First-principles data

the reaction Ru(C2H5)Cp(CO)2* + O* → Ru(CH3CH)Cp(CO)2* + OH* on Ru(0001) precovered with 7.5 O per nm² (1.59 nm² cell) was studied in harmonic transition-state theory on rev-vdW-DF2 (remark: this method missed its lab check on clean surfaces' barriers; an adsorbed state may be short-lived; may be too fast, as any rise to the separated fragments isn't counted), where its log10 of the forward rate constant in site⁻¹ s⁻¹ at 200 °C and unit coverages equals 2.4, its log10 of the forward rate constant in site⁻¹ s⁻¹ at 300 °C and unit coverages equals 4.2 and its log10 of the forward rate constant in site⁻¹ s⁻¹ at 400 °C and unit coverages equals 5.5. Within r2SCAN+rVV10, an m-HfO2 (100) slab in vacuum (P21/c, 3 cation layers) (without adsorbed species) (remark: not checked against measurements; it may have no barrier to the lower form; only metastable; the k-mesh can miss a band edge) is found to have an electron affinity (E_vac − bulk EC), higher-E_vac face of 3.53 eV and an electron affinity (EA) based on the bulk conduction band edge, on the side where the vacuum level is lower of 2.39 eV. Within LAK on r2SCAN geometries, a Zn atom (neighbours O at 1.89, 1.95 and 2.00 Å; H at 1.67 Å; nearest metal Zn at 3.01 Å; 1.67 Å from the defect) at an O vacancy holding one H (charge 0; as H on metal; the missing O was bonded to 1 In, 2 Ga and 1 Zn; nearest metals Ga at 1.7 Å, Ga at 1.9 Å, Zn at 1.9 Å, In at 2.6 Å and Ga at 3.2 Å) in amorphous 1:3:6 indium-gallium-zinc oxide (remark: not checked against measurements; a learned potential made the glass; the isotropic part lacks core polarization; this form is never the stable one in HSE06) is found to have an a_iso(⁶⁷Zn) of 34.0 MHz, a smallest-magnitude principal value of the ⁶⁷Zn hyperfine tensor of 28.6 MHz, an intermediate-magnitude principal component of the zinc-67 hyperfine interaction of 32.3 MHz and a largest-magnitude ⁶⁷Zn A-tensor principal component of 41.1 MHz. the antipolar Pbca phase of HfO2 with Sr substituted on 3.12% of the cation sites and 1.56% of the O sites vacant for charge compensation (+1% biaxial strain relative to the polar phase's (001) plane, lowest-energy orientation for this phase, one Hf31SrO63 SQS cell) was studied in r²SCAN (remark: not checked against measurements), where its total energy relative to the ferroelectric orthorhombic (Pca2_1) film equals -20.6 meV per formula unit. Within r2SCAN+rVV10, adsorbed GaCl3 on clean RuAl(110) (coverage 1.00 per nm², reacted: split into GaCl (on Ru) and 2 × Cl (on Al and Ru), 2 Ga-Cl bonds opened) (remark: this method missed its lab check; counts from the monomer, though the vapour can be largely dimers) is found to have a reactive adsorption energy E_ads vs. gas-phase adsorbate (more negative = stronger binding) of -3.94 eV. Within optB86b-vdW on r2SCAN geometries, W migration by the vacancy mechanism in RuTi (space group Pm-3m) (on Ru's site, paired with a vacancy of Ru) (remark: not checked against measurements; an upper bound; activation energies built on it missed their lab check) is found to have an activation energy for migration in three dimensions of 4.14 eV and a maximum saddle-point energy of the dopant-moving jumps, with the lowest dopant–vacancy pair as zero of 3.69 eV. an O vacancy close to the SiO2/GaN interface for the two polar orientations of GaN (amorphous SiO2 on GaN(0001) (Ga face), interface no. 1, 0.7 Å from the interface into the SiO2, nearest neighbours 2 Ga + 1 Si) was studied in HSE (remark: one site in one model; a metastable level; this method missed its lab check), where its thermodynamic transition level ε(+1/0) relative to the valence band maximum of amorphous SiO2 equals 2.54 eV and its trap level (+1/0) below EC of a-SiO2 equals 4.93 eV. Within RPBE//rev-vdW-DF2, SiH2Cl adsorbed on silicon-terminated CoSi2(111) after deposition of 16.1 at./nm² of silicon (supercell area of 1.12 nm²) (remark: the same calculation in rev-vdW-DF2 missed its lab check on clean surfaces) is found to have a formation energy taking SiH4(g), HCl(g) and H2(g) as reference states of -0.95 eV and a coverage-induced change in adsorption energy from the clean surface (positive if weaker) of 0.14 eV. the fourth transition state in the aqueous cleavage of the Si-O bond of Si(OH)3-OAl(OH)2(H2O) (a cluster model of a silicate of Al) by HF (3 further explicit waters, etchant at 1 mol/L, associative path; at this point: 2 H transfers) was studied in B3LYP-D4/C-PCM, where its r(Si–O_leaving) equals 1.827 angstrom and its imag. freq. (abs. value) equals 518 cm⁻¹. The band of the C-H stretch of CH2 bonded to C and N (the higher in wavenumber of 2 such; one mode per cell) at the reacting site after the step O-H* + Hf(NEtMe)4 → O-Hf(NEtMe)3* + HNEtMe on Ge(100)-(2×1), with one OH and one H on each dimer, and every OH on the same side of the row (1.3 nm² cell) was studied in rev-vdW-DF2 (remark: not checked against measurements; the product may have lower forms), where its IR intensity per cell from the dynamic dipole normal to the surface equals 1.1 km/mol. Within HSE, P21/c-phase HfO2 with 3.12% of cation sites Gd, 3.12% of cation sites Sc and 1.56% of O sites vacant to compensate charge (fully relaxed Hf30GdScO63 supercell, one special quasi-random structure) is found to have a mean static relative permittivity at constant strain of 16.9, a smallest principal static relative permittivity, strain-clamped of 14.4, a middle principal static relative permittivity at fixed strain of 17.4 and a largest principal low-frequency dielectric constant, clamped (fixed strain) of 18.8. Within ωB97X-D3(BJ), gaseous PtHCl3(CO)2 is found to have a total dipole moment of 4.56 D. Within HSE, the (Ge)(O)(Si)Si• center plus Cl near the interface between HfO2/SiO2 and Si0.75Ge0.25(001) epitaxially strained to Si (d = 0.6 Å into Si0.75Ge0.25, measured from interface 1 (SiO2 on the upper (001) face of Si0.75Ge0.25)) (remark: one site in one model; the site was built around H, so may be tight; a lower structure may be missing; not checked against measurements) is found to have a binding energy of Cl relative to a free Cl atom (positive if bound), charge state 0 before and after binding of 3.77 eV, a binding energy relative to an isolated Cl atom (positive if bound) with the Fermi level at the valence band maximum of Si0.75Ge0.25 of 3.50 eV, a BE w.r.t. free Cl atom (positive = bound, midgap EF in Si0.75Ge0.25) of 3.77 eV and a binding energy with respect to free atomic chlorine for a Fermi level at the Si0.75Ge0.25 conduction-band edge (positive means favourable) of 3.77 eV. Within rev-vdW-DF2//r2SCAN+rVV10, the reaction Si(OH)(OtBu)3 → C12H27O4Si* + H* (by O-H scission, opening one of the surface's Si-O bonds; Si(OH)(OtBu)3 = tris(tert-butoxy)(hydroxy)silane) on amorphous SiO2 film surface with an areal OH density of 4.1/nm² (surface cell area 1.45 nm²) (remark: r2SCAN+rVV10 missed its lab check on barriers; one patch of a glass that a learned potential made; the slab has a lower form) is found to have a reaction barrier from the adsorbed state of 1.26 eV and a TS energy relative to separated reactants of -0.18 eV. Within HSE06 on r2SCAN+rVV10 geometries, Al in place of Hf paired with a vacancy of O at the 180° domain wall on (010) in polar orthorhombic (Pca21) Hf0.5Zr0.5O2 (with the tetragonal pattern reversed and the polar layers in register, which is locally Pbca, cations ordered in planes that alternate along c, charge +1, defect at (0, 0, 0) and (0.25, -0.25, -0.25) of the non-polar parent's cell, 3-fold O site, one defect per 53 Å² of wall, wall moving with oxygen crossing the cation plane) (remark: not checked against measurements) is found to have a barrier to domain-wall motion in the defect-free reference, same wall area of 0.849 eV. Within r²SCAN, an O atom (bonded to 2 In and 2 Zn; 3.05 Å from the defect) at an O vacancy (charge 0; the missing O was bonded to 2 In and 1 Ga; nearest metals Ga at 1.5 Å, In at 1.8 Å, Zn at 3.2 Å, In at 3.3 Å and Zn at 3.4 Å) in amorphous 5:1:6 indium-gallium-zinc oxide (remark: not checked against measurements; a learned potential made the glass; includes a lasting rearrangement of the glass; with the core hole its sign may differ) is found to have an O 1s binding energy shift without final-state effects, relative to the O average in the defect-free film of -0.11 eV and an O 1s binding energy shift in the initial-state approximation, relative to the same atom without the defect of -0.31 eV.